CaLi9Co2 (space group P6/mmm); DFT-LDA (remark: doubtful: it includes the strain energy of another functional's geometry); ΔE_f 0.25 eV/atom
Hf3CoNi2P3 (space group Amm2); PET-OMat-S (machine-learned potential); Hill shear modulus 72.63 GPa; aggregate Young's modulus Y (VRH) 191.9 GPa
NiCu3 (space group R-3m), -2% equibiaxial strain in (0001); DFT (PBE); density of states N(E) averaged over approximately E_F ± 0.2 eV 0.491 states/eV per atom; average electron speed at the Fermi level 5.658 10⁵ m/s
In2PSb (space group R3m), constrained to the In2AsSb lattice; DFT (PBEsol); mean nearest-neighbor separation 2.659 Å; average distance from the P site to its 4 nearest neighbors 2.658 Å
SnSi4C5 (space group P3m1), uniaxial strain ε = -3% along [1-100]; GFN1-xTB (tight binding); CBM effective mass 0.69 m₀
Mn5Pt2Pd3 (space group P2/m), +3.6% equibiaxial strain in (010); DFT (PBE); longest Pt bond length in the first coordination shell 3.105 Å; lattice strain Δd/d_0 of the (010) planes -2.939 %
HfSeTe, two-dimensional crystal; hybrid DFT (HSE06); calculated min. direct gap 1.259 eV
BePTe3, two-dimensional crystal; DFT (PBE); calculated bandgap 0.36 eV
calcium chloride (space group R-3m); DFT (PBE); calculated min. direct gap 5.550 eV; vs experimental value: CaCl2 (Pnnm): band gap 10.5 eV (single crystal, XPS and quantum yield)
Mg4GeSiO8 (space group I-4); DFT (r2SCAN); calculated min. direct gap 4.234 eV
molybdenum mononitride (space group P63/mmc), +3% equibiaxial strain in (0001); DFT (PBE); lattice strain Δd/d_0 of the (0001) planes -1.601 %
La2FeRh2Zn (space group Pnma); DFT (PBE); ΔE_f -0.44 eV/atom
Pb2HfZrO6 (space group I4mm), +1% equibiaxial strain in (110); DFT (r2SCAN); atomic volume 14.6 Å³/atom
YScN2 (space group P4/mmm); RPBE; ΔE_f -1.79 eV/atom
Bi3AlO6 (space group Cm); SCAN; CBM effective mass 0.79 m₀
W2SeO9 (space group Cmmm); DFT (PBE); ΔE_f -1.42 eV/atom
MgSnO2 (space group P4mm); HSE06@PBE; calculated min. direct gap 2.814 eV
GeSi3O8 (space group Immm), +2.25% biaxial strain in (001), no Poisson relaxation; RPBE+D3; total energy per atom referenced to zero strain 18.42 meV atom⁻¹; average in-plane normal stress (+ tensile, − compressive) 15.86 GPa
Hf3Co3Ge2Si (space group P-6), on the lattice of Ti3Co3Ge2Si; DFT (PBEsol); density of states N(E) averaged over approximately E_F ± 0.2 eV 0.594 states/eV per atom
Cd2SeTe (space group P3m1); Stillinger-Weber (force field); atomic volume 30.7 Å³/atom
Mg2SSe (space group P-4m2); PET-OMAD-S (machine-learned potential); ΔE_f -1.31 eV/atom
Y4Pd4GaBi (space group P4/m); PET-OMAD-S (machine-learned potential); Hill shear modulus 31.27 GPa; aggregate Young's modulus Y (VRH) 83.80 GPa; elastic stiffness constant C11 122.2 GPa; elastic stiffness constant C12 67.83 GPa; elastic stiffness constant C13 72.01 GPa; elastic stiffness constant C33 117.1 GPa
Y2ScBiO6 (space group R3); DFT (PBEsol); atomic volume 14.1 Å³/atom
ScAgSe2 (space group R3m), constrained to the ScAgS2 lattice; mBJ; CBM effective mass 0.60 m₀